- NiGaSn(011̄8) in R3̄m, NSP calculation: r²SCAN surface energy γ 0.92 J/m²